Calculated properties

With r2SCAN meta-GGA, we obtain for (111) cleavage with Ge replacing Al atoms at the fracture plane in aluminum in Fm-3m (Γ_Ge = 3.63 nm⁻² (1 per 4 primitive 2D cells), cell charge q = 0, cleaved between atomic planes spaced by 2.30 Å) (remark: this method missed its lab check) a change in the relaxed work of separation per Ge atom (its segregation energy from the crystal to the new surface, negative if it embrittles) of -0.43 eV and a relative change in the relaxed work of separation (from the pure crystal's) of -13.1 %.
With HSE06 on r2SCAN geometries, we obtain for (100) cleavage with Ge replacing Si atoms at the fracture plane in silicon in Fd-3m (Γ_Ge = 1.69 nm⁻² (1 per 4 primitive 2D cells), cell charge q = 0, cleaved between atomic planes spaced by 1.36 Å) (remark: not checked against measurements) a change in the relaxed work of separation per Ge atom (its segregation energy from the crystal to the new surface, negative if it embrittles) of -0.37 eV, a relative change in the relaxed work of separation (from the pure crystal's) of -3.5 % and a relaxed work of separation (both faces together) of 2.77 J/m².
With RPBE on rescaled r2SCAN geometries, we obtain for (111) cleavage with Ge replacing Cu atoms at the fracture plane in copper in Fm-3m (Γ_Ge = 4.52 nm⁻² (1 per 4 primitive 2D cells), cell charge q = 0, cleaved between atomic planes spaced by 2.06 Å) (remark: the same calculation in r2SCAN missed its lab check) a change in the relaxed work of separation per Ge atom (its segregation energy from the crystal to the new surface, negative if it embrittles) of -0.67 eV and a relative change in the relaxed work of separation (from the pure crystal's) of -20.6 %.
With r2SCAN on rescaled PBEsol geometries, we obtain for (0001) cleavage with Ge replacing Co atoms at the fracture plane in cobalt in P6_3/mmc (Γ_Ge = 4.78 nm⁻² (1 per 4 primitive 2D cells), cell charge q = 0, cleaved between atomic planes spaced by 1.98 Å) (remark: the same calculation in PBEsol missed its lab check) a change in the relaxed work of separation per Ge atom (its segregation energy from the crystal to the new surface, negative if it embrittles) of -1.18 eV and a relative change in the relaxed work of separation (from the pure crystal's) of -20.3 %.